Calculated properties

Calculations on Cd2AlIn3S8 in R-3m, no. 166 with BEEF-vdW (remark: doubtful) yield a hole eff. mass (directional harmonic avg.) of 1.283 m0. Calculations on C8H18N4O6 in P21/c (at 0.5 GPa) with rVV10 yield a calculated bandgap of 3.40 eV.